Crystal	Symmetry	System	Functional	Remark	Result
Pt7Ni2	P-31m	-	PET-OMat-S (machine-learned potential)	-	volume per atom 15 Å³/atom
cubic Fe3PdO	Pm-3m	keeping the Fe3PdN lattice	optB86b-vdW+SOC	-	total magnetic moment per atom 1.6 Bohr magnetons per atom
Ta8CuRuRh2	I4/mmm	-	r2SCAN+SOC	-	formation energy per atom -0.2 eV/atom
tetragonal Rb2MgCl4	I4/mmm	-	r²SCAN	without LO-TO splitting	highest Γ-point phonon frequency 277 cm^-1
InSn	P-6m2	-	PET-OMAD-S (machine-learned potential)	-	volume per atom 26 Å³/atom
monoclinic BeZnCdTe3	Cc	-	PBEsol	-	longitudinal wave speed c_L in a polycrystal 3.774 km/s; transverse wave speed c_T in a polycrystalline solid 2.042 km/s; Debye temperature from elastic constants 224.8 K
rhombohedral NaIrS2	R-3m	-	WC	-	calculated lowest direct bandgap 1.044 eV
tetragonal Ba4CuZn	P4/mmm	keeping the Ba4AgZn lattice	optPBE-vdW	-	near-Fermi-level density of states (DOS, window half-width ≈ 0.2 eV) 1.193 states/eV per atom
tetragonal Zr2Ti2SnSb	I4mm	-	PBEsol	-	compression modulus 123 GPa
monoclinic Sr5Se2S2Te	Cm	-	r2SCAN+D4	doubtful	electron effective mass m* 0.40 m_0
trigonal AgAlSe2	P3m1	ε_[1-100] = -1.5%, uniaxial	PBE0	-	lowest optical-branch frequency at the BZ center (negative for an imaginary mode) 36.92 cm^-1
rhombohedral ZnSnSbBi	R3m	-	r²SCAN	-	lattice constant a 4.549 angstrom; c lattice constant 22.14 angstrom; theoretical density 6.463 g/cm3; average nearest-neighbour interatomic distance 2.743 angstrom
δ-AuSn	P63/mmc	ε_[1-100] = +1%, uniaxial	r2SCAN+D3(BJ)	-	near-Fermi-level density of states (DOS, window half-width ≈ 0.2 eV) 0.319 states/eV per atom; mean Fermi velocity ⟨v_F⟩ 11.98 10⁵ m/s
Nb3Ru	Fm-3m	at 5 GPa	HISS	-	near-Fermi-level density of states (DOS, window half-width ≈ 0.2 eV) 0.467 states/eV per atom; mean Fermi velocity ⟨v_F⟩ 6.214 10⁵ m/s
trigonal Hf3PtS3Se5	P3m1	-	HISS+SOC	-	calculated lowest direct bandgap 1.813 eV
rhombohedral BiYO3	R-3	-	HSE06+D3(BJ)	-	formation energy per atom -2.4 eV/atom